Relaxed structures from a DFT study of the aqueous oxidation of the Si-H bond of SiH(SiH3)(OH)-H (a cluster model of silicon) by H2O2; 3 further explicit waters, multistep oxidation

They can include metastable forms and fragments. Learned potentials proposed many of the starting structures.

The reactants' complex (14 H, 6 O and 2 Si atoms, singlet), relaxed in B3LYP-D4 in a continuum of water:
22
pbc="F F F"
O 0.796 1.508 0.56
Si -0.576 2.441 0.736
Si -2.329 1.655 -0.623
H -0.278 3.86 0.396
O 0.828 -0.758 2.009
O -0.54 -1.118 1.729
O 0.018 -2.052 -0.795
O 1.084 0.276 -1.769
O 2.213 -2.77 0.638
H 0.949 1.103 -0.345
H -0.94 2.381 2.173
H -1.947 1.73 -2.058
H -3.538 2.499 -0.416
H -2.672 0.246 -0.3
H 0.913 0.118 1.54
H -0.482 -1.489 0.81
H -0.488 -2.725 -1.276
H 0.838 -2.496 -0.465
H 0.638 -0.58 -1.555
H 0.558 0.669 -2.483
H 3.064 -2.464 0.289
H 1.888 -2.034 1.205

The products' complex (14 H, 6 O and 2 Si atoms, singlet), relaxed in B3LYP-D4 in a continuum of water:
22
pbc="F F F"
O -0.826 0.448 1.476
Si -0.143 1.8 0.8
Si 2.2 1.697 1.018
H -0.16 1.321 -1.426
O -0.627 -2.065 -1.193
O -0.559 1.972 -0.786
O 0.521 0.113 -2.405
O -2.786 -0.853 -0.057
O 0.658 -1.756 1.213
H -0.278 -0.388 1.466
H -0.754 2.961 1.486
H 2.808 3.012 0.678
H 2.609 1.341 2.404
H 2.761 0.678 0.089
H -3.241 -0.229 -0.644
H 0.453 -2.473 1.832
H 1.477 0.069 -2.247
H -2.218 -0.294 0.519
H -1.495 -1.703 -0.877
H 0.16 -0.728 -2.031
H -0.829 -2.888 -1.663
H 0.269 -2.036 0.35

An intermediate (14 H, 6 O and 2 Si atoms, singlet), relaxed in B3LYP-D4 in a continuum of water:
22
pbc="F F F"
O 0.262 -2.05 1.516
Si -0.483 -1.204 -0.561
Si 1.797 -0.651 -0.684
H -0.852 -2.622 -0.756
O -2.327 -0.673 -2.364
O -0.904 -0.484 -2.106
O 0.141 2.337 1.161
O -0.676 2.239 -1.489
O 0.22 0.237 2.941
H -0.364 -2.699 1.875
H -1.392 -0.472 0.344
H 2.082 0.252 -1.83
H 2.261 0.009 0.56
H 2.583 -1.9 -0.874
H -2.312 -1.3 -3.11
H -0.137 2.268 0.215
H 0.156 0.968 2.276
H 1.042 2.693 1.127
H -0.003 2.653 -2.051
H -0.76 1.322 -1.834
H 0.225 -1.269 2.132
H -0.557 0.346 3.511

An intermediate (14 H, 6 O and 2 Si atoms, singlet), relaxed in B3LYP-D4 in a continuum of water:
22
pbc="F F F"
O -1.783 -0.688 -1.213
Si -0.622 -1.836 -0.661
Si 0.495 -1.734 1.42
H -0.105 -2.802 -1.673
O 0.67 -0.549 -1.295
O 0.443 -0.162 -2.685
O 0.769 1.723 -0.316
O 1.966 1.904 2.002
O -1.799 1.818 -0.125
H -1.892 0.926 -0.547
H -1.705 -2.756 -0.058
H -0.39 -1.073 2.424
H 1.823 -1.06 1.509
H 0.687 -3.139 1.887
H 1.236 1.776 0.58
H -0.519 0.021 -2.679
H 2.694 2.546 1.991
H 0.792 0.715 -0.69
H -2.689 -1.031 -1.192
H 2.383 1.058 2.238
H -2.228 2.44 -0.734
H -0.225 1.902 -0.182
